First-principles data

Within HSE06@PBE, Ba2ZnBi2 [Ibam] (remark: doubtful: the step to a band edge, which was taken from another method's bands, may not hold here) is found to have a calculated minimum vertical band gap of 0.751 eV.